Computed values

1. CuInSe2 (space group I-42m): r²SCAN+rVV10 isochoric specific heat at 298 K 0.283 J/(g K)
2. Co(SO4)2 (space group C2/m): r²SCAN+U+rVV10 isochoric specific heat at 298 K 0.685 J/(g K)
3. Sn(AsO₄)F (space group No. 62): DFT (r2SCAN) isochoric specific heat at 298 K 0.465 J/(g K)
4. MoO₃-II (space group No. 11): r²SCAN+rVV10 isochoric specific heat at 298 K 0.498 J/(g K)
5. Cu3Mg(OH)6Cl2 (space group P-3m1): r²SCAN+rVV10 isochoric specific heat at 298 K 0.714 J/(g K)
6. fluoro-tremolite Ca₂Mg₅Si₈O₂₂F₂: DFT (r2SCAN) isochoric specific heat at 298 K 0.777 J/(g K)
7. BaCu₃O₄ (space group No. 65): DFT (r2SCAN) isochoric specific heat at 298 K 0.423 J/(g K)
8. ScAlCO (space group No. 166): DFT (r2SCAN) isochoric specific heat at 298 K 0.707 J/(g K)